Simulation summary

The reaction Ge-Ge + H2S → Ge-SH + H-Ge of one molecule with one Ge-Ge bond in amorphous phase of GeSe (single reaction site chosen for low ETS, 2.59 Å bond, first shell of attacked Ge: 3 Se and 1 Ge, of leaving Ge: 2 Se and 2 Ge, θ at the leaving atom = 95°, 100° and 168° relative to the bond) was studied in r2SCAN on r2SCAN+rVV10 geometries (remark: the same calculation in r2SCAN+rVV10 missed its lab check on reaction energies; a learned potential made the glass; other bonds change too), where its reaction energy (from the free gas and the empty glass, negative if favourable) equals 0.93 eV.
the elementary step SiH2I2* → SiH2I* + I* on Si-terminated WSi2(112) (tetragonal phase) at an initial I* coverage of 5.6 nm⁻² (lateral cell area: 1.24 nm²) was studied in rev-vdW-DF2 (remark: not checked against measurements; the surface itself rearranges; the layer rearranges into a higher form than its reference, and a lower one may exist; an adsorbed state may be short-lived; the layer has a lower arrangement that the search missed; may include a further rebuilding of the surface), where its reaction energy (each species adsorbed separately) equals 0.62 eV.